First-principles data

| crystal | space group | theory | result |
|---|---|---|---|
| YVF7 (yttrium vanadium fluoride) | P2_1/c | r2SCAN+U | rms displacement along one axis at 0 K (Y) 0.036 Å; rms displacement along one axis at 0 K (V) 0.038 Å; rms displacement along one axis at 0 K (F) 0.066 Å |
| RbC4N5 | P21/c | r²SCAN | rms displacement along one axis at 0 K (Rb) 0.058 Å; rms displacement along one axis at 0 K (C) 0.073 Å; rms displacement along one axis at 0 K (N) 0.083 Å |